Simulation summary

Within PBE, Co1 Mn1 Pd1 Pt1 in Pmm2, #25 (on the lattice of MnCoPdNi) is found to have a density of states within about 0.2 eV of the Fermi energy of 0.952 states/eV per atom, a Fermi-surface average of vF of 2.736 10⁵ m/s, a spin polarization around the Fermi energy of -23.67 % and a highest spin magnetic moment among all atomic sites of 3.403 μB.
Within PBEsol, Al1 Ga1 Ni6 in P4/mmm, #123 (-3% biaxial strain in the (001) plane) is found to have a density of states within about 0.2 eV of the Fermi energy of 0.967 states/eV per atom, a spin polarization around the Fermi energy of -31.74 %, a highest spin magnetic moment among all atomic sites of 0.188 μB, a strain-induced change in total energy of 16.07 meV atom⁻¹ and an average of the two in-plane principal stresses (tension taken as positive) of -8.128 GPa.
Within PBE, Sn5Ge2Si3 in R3m (+3% uniaxial strain along [0001]) is found to have a density of states within about 0.2 eV of the Fermi energy of 0.112 states/eV per atom, a strain-induced change in total energy of 6.511 meV atom⁻¹ and an axial stress under uniaxial loading (tensile positive) of 2.413 GPa.
Within PBE, LaNi2As2 in P4/nmm (-1.2% biaxial strain in the (001) plane) is found to have a density of states within about 0.2 eV of the Fermi energy of 0.462 states/eV per atom, a strain-induced change in total energy of 2.651 meV atom⁻¹ and an average of the two in-plane principal stresses (tension taken as positive) of -1.959 GPa.